First-principles data

| formula | space group | method | result | experiment |
|---|---|---|---|---|
| Tl2HgO2 | P-3m1 | r2SCAN+rVV10 | ρ 9.57 g/cc; E_compound − E_competing phases 40 meV atom⁻¹; cohesive energy per atom 2.83 eV/atom | - |
| O2Ti | I4132, cubic | DFT (PBE) | ΔEf -2.9 eV/atom | O2Ti (phase not stated): formation enthalpy -944 kJ/mol (298 K) |
| Lu2O6RbTa | Cm, monoclinic | hybrid DFT (HSE06) | computed electronic band gap 5.7 eV | - |
| NiO8Tc2 | P-3, trigonal | a test of r2SCAN's magnetic order (no splitting calculated) | mean AM spin splitting at the HSE06 level 0.000 eV | - |